crystal & space group & system & functional & remark & result & lab value \\
\hline
PdRu$_3$Si$_4$ & Amm2 & - & MACE-MPA-0 (machine-learned potential) & - & polycrystalline shear modulus in the Voigt-Reuss-Hill approximation 73.84 GPa; Hill Young's modulus E$_H$ 193.2 GPa & - \\
ordered In$_{0.5}$Al$_{0.5}$Bi & P3m1 & - & PBE+D3(BJ) & - & polycrystalline shear modulus in the Voigt-Reuss-Hill approximation 17.49 GPa; Hill Young's modulus E$_H$ 45.62 GPa; single-crystal elastic constant C11 63.32 GPa; single-crystal elastic constant C12 29.85 GPa; single-crystal elastic constant C13 21.23 GPa; single-crystal elastic constant C33 78.10 GPa & - \\
AuSi2Sb2 & C2/c & - & PET-OMat-S (machine-learned potential) & doubtful: it relaxed to a cell whose proportions differ from the given one's by over 8% & polycrystalline shear modulus in the Voigt-Reuss-Hill approximation 19.44 GPa; Hill Young's modulus E$_H$ 50.62 GPa & - \\
ordered Si$_{0.5}$Sn$_{0.5}$ & F$\bar{4}$3m & - & GFN1-xTB (tight binding) & - & polycrystalline shear modulus in the Voigt-Reuss-Hill approximation 24.30 GPa; Hill Young's modulus E$_H$ 64.69 GPa; energy relative to the R$\bar{3}$m phase 130.9 meV/atom; Poisson's ratio (Hill) 0.331; Vickers hardness (empirical model) 3.670 GPa; longitudinal sound velocity v$_l$ (polycrystalline) 4.654 km s⁻¹ & - \\
CdHgS2 & P-4m2 & - & DFT (PBE) & - & polycrystalline shear modulus in the Voigt-Reuss-Hill approximation 16.40 GPa; Hill Young's modulus E$_H$ 44.41 GPa; single-crystal elastic constant C11 78.89 GPa; single-crystal elastic constant C12 29.43 GPa; single-crystal elastic constant C13 44.63 GPa & - \\
Al$_3$P$_2$As & Imm2 & in the Ga$_3$P$_2$As lattice & DFT (PBEsol) & - & polycrystalline shear modulus in the Voigt-Reuss-Hill approximation 43.58 GPa; Hill Young's modulus E$_H$ 112.2 GPa; Poisson's ratio (Hill) 0.287; longitudinal sound velocity v$_l$ (polycrystalline) 7.110 km s⁻¹; v$_t$ (polycrystal) 3.886 km s⁻¹ & - \\
Pb$_3$GeSe$_4$ & P4/mmm & - & GFN1-xTB (tight binding) & - & polycrystalline shear modulus in the Voigt-Reuss-Hill approximation 33.26 GPa; Hill Young's modulus E$_H$ 86.24 GPa; single-crystal elastic constant C11 125.1 GPa; single-crystal elastic constant C12 106.2 GPa; single-crystal elastic constant C13 -4.43 GPa; single-crystal elastic constant C33 192.9 GPa & - \\
columbite-type tin dioxide & - & - & DFT (PBEsol) & - & polycrystalline shear modulus in the Voigt-Reuss-Hill approximation 80.87 GPa; Hill Young's modulus E$_H$ 211.4 GPa; Poisson's ratio (Hill) 0.307; longitudinal sound velocity v$_l$ (polycrystalline) 6.454 km s⁻¹; v$_t$ (polycrystal) 3.406 km s⁻¹ & SnO2 (P42/mnm): Young's modulus 230 GPa (typical, dense ceramic), Poisson's ratio 0.291 (polycrystal, 293 K); SnO2 (rutile, P42/mnm): shear modulus 101.67 GPa (298 K, Hill average from single-crystal constants, ultrasonic pulse), longitudinal speed of sound 7.02 km/s, transverse speed of sound 3.84 km/s \\